DFT results

| Formula | Space group | Theory | Result |
|---|---|---|---|
| trigonal Ge2SiTe3 | P3m1 | DFT-r2SCAN | maximum eigenvalue of the hole effective-mass tensor 0.21 m_e; DOS effective mass md* for holes 0.80 m_e; energy separation between the highest and second-highest valence bands at the VBM k-point 0.91 eV; minimum energy spacing between the highest and second-highest valence bands near the band edge 0.41 eV; n-type Nv*K* 7.3 |
| orthorhombic AgZn2InTe4 | Pmn21 | r2SCAN+rVV10 | maximum eigenvalue of the hole effective-mass tensor 1.12 m_e; energy separation between the highest and second-highest valence bands at the VBM k-point 0.05 eV; closest approach in energy of the next band to the lowest conduction band in the vicinity of the CBM 0.36 eV; minimum energy spacing between the highest and second-highest valence bands near the band edge 0.00 eV; energy separation between the CBM and the opposite-spin conduction band edge 0.00 eV; energy separation between the VBM and the opposite-spin valence band edge 0.00 eV |
| orthorhombic BaCdO2 | Cmcm | DFT-r2SCAN | maximum eigenvalue of the hole effective-mass tensor 10.89 m_e; energy separation between the highest and second-highest valence bands at the VBM k-point 0.28 eV; closest approach in energy of the next band to the lowest conduction band in the vicinity of the CBM 2.20 eV; minimum energy spacing between the highest and second-highest valence bands near the band edge 0.18 eV; energy separation between the CBM and the opposite-spin conduction band edge 0.00 eV; energy separation between the VBM and the opposite-spin valence band edge 0.00 eV |
| CdI2-type MgI2 | P-3m1 | DFT-r2SCAN | maximum eigenvalue of the hole effective-mass tensor 2.89 m_e; energy separation between the highest and second-highest valence bands at the VBM k-point 0.09 eV; closest approach in energy of the next band to the lowest conduction band in the vicinity of the CBM 1.37 eV; minimum energy spacing between the highest and second-highest valence bands near the band edge 0.00 eV; average in-plane hole effective mass (r2SCAN) 2.89 m_e |